First-principles data

compound; space group; system; theory; remark; engineering shear strain at peak shear stress [%]
Co; Fm-3m; in shear on (111) along [-1-12], other stresses relaxed; r²SCAN; "not checked against measurements; the functionals may not fail in the same way; in PBEsol an instability sets in before the peak"; 18.6
ZrO2; Pca21; polar orthorhombic structure, axes b < c < a, in shear on (110) along [001], other stresses relaxed; PBEsol; "not checked against measurements; the functionals may not fail in the same way; the crystal gives way abruptly"; 8.8
TiAl3; I4/mmm; D022 structure, in shear on (001) along [110], other stresses relaxed; RPBE; "not checked against measurements; in r2SCAN an instability sets in before the peak"; 22.7
SiO2; P41212; α-cristobalite structure, in shear on (001) along [010], other stresses relaxed; RPBE; "not checked against measurements; the functionals may not fail in the same way; the crystal gives way abruptly"; 2.7
AlN; F-43m; in shear on (111) along [11-2], other stresses relaxed; PBEsol; not checked against measurements; 35
Nb; Im-3m; in shear on (112) along [11-1], other stresses relaxed; r²SCAN; "not checked against measurements; the structure may change to another form before the highest stress; in r2SCAN an instability sets in before the peak"; 42
NbSi2; P6222; C40 structure, in shear on (0001) along [-12-10], other stresses relaxed; RPBE; not checked against measurements; 21
SiC; F-43m; in shear on (110) along [1-10], other stresses relaxed; r²SCAN; "not checked against measurements; another distortion may set in much earlier"; 49
RuO2; P42/mnm; rutile-type structure, in shear on (110) along [001], other stresses relaxed; PBEsol; "not checked against measurements; in r2SCAN an instability sets in before the peak; the crystal gives way abruptly"; 28
ZrS2; P-3m1; 1T polytype, in shear on (0001) along [1-100], other stresses relaxed; optB88-vdW; "not checked against measurements; the indices depend on the axes' setting, which may be turned 180° about c from the usual one"; 8.8